{"compound": "ThCN", "space_group": "C2/m, #12", "system": "+1% isotropic strain within the (100) plane", "method": "r²SCAN", "frequency of the lowest Γ-point optical mode (negative values denote imaginary frequencies) [1/cm]": 93.22, "⟨ε∞⟩": 6.538, "direction-averaged n(0)": 2.557}
{"compound": "TaRuCN", "space_group": "P4/mmm, #123", "method": "PET-MAD-S 1.6 (machine-learned potential)", "frequency of the lowest Γ-point optical mode (negative values denote imaginary frequencies) [1/cm]": -140.4}
{"compound": "3R-MoSSe", "space_group": "R3m, #160", "system": "-3% equibiaxial strain in (0001), other strain components zero", "method": "MACE-MPA-0+D3(BJ) (machine-learned potential)", "frequency of the lowest Γ-point optical mode (negative values denote imaginary frequencies) [1/cm]": 206.4}
{"compound": "ScInAl2N4", "space_group": "I-4", "system": "+2% biaxial strain in the (001) plane, other dimensions held", "method": "GGA-PBE", "frequency of the lowest Γ-point optical mode (negative values denote imaginary frequencies) [1/cm]": 183.6, "⟨ε∞⟩": 6.144, "direction-averaged n(0)": 2.479, "signed birefringence (nε − nω)": -0.060}
{"compound": "Pt2AgZn", "space_group": "Pmmm, #47", "method": "r²SCAN", "frequency of the lowest Γ-point optical mode (negative values denote imaginary frequencies) [1/cm]": 74.30}
{"compound": "CoCl2", "system": "isolated sheet", "method": "PW91", "frequency of the lowest Γ-point optical mode (negative values denote imaginary frequencies) [1/cm]": 153.4}
{"compound": "NiAl2O4 spinel", "method": "rigid-ion Morse (force field)", "frequency of the lowest Γ-point optical mode (negative values denote imaginary frequencies) [1/cm]": 198.5}
{"compound": "ordered Sc0.5In0.5N", "space_group": "R-3m, #166", "system": "P = 8 GPa", "method": "GGA-PBEsol", "frequency of the lowest Γ-point optical mode (negative values denote imaginary frequencies) [1/cm]": 150.1, "⟨ε∞⟩": 8.850}